First-principles data

sulvanite-type TaCu3S4 by PBEsol → formation energy from the elements -0.63 eV atom⁻¹